* Zn4MnSe4Te (I-4): DFT (PBEsol) largest on-site spin moment 4.189 Bohr magnetons, MAE per atom (> 0 for easy axis) 0.000 meV per atom, magneto-crystalline anisotropy energy (MAE) per volume (positive values favour an easy axis) 0.001 MJ/m³, orbital magnetic moment μ_L of the most magnetic species 0.013 Bohr magnetons
* SnZnGe2O6 (R3), R3 order with 29% unlike pairs: DFT (r2SCAN) volume 11.0 Å³ per atom
* Fe4Co3PdB4 (Amm2): DFT (PBEsol) net magnetization 0.82 μB per atom
* Hf2Ru3N5 (I4/mmm): SCAN net magnetization 0.18 μB per atom